Computed values

La₆SbAs₃Te₂ (C2/m) by r²SCAN+rVV10 => computed band-gap energy (incl. SOC) 0.00 eV
HgBiAs (R3m) by r²SCAN+rVV10 => computed band-gap energy (incl. SOC) 0.00 eV